First-principles data

Within r2SCAN+rVV10 with HSE06 band edges, the sulvanite-type Cu3VSe4(110)/rock-salt NaI(110) heterointerface is found to have a valence offset (film less substrate) of 1.51 eV and a conduction offset (film less substrate) of -1.26 eV.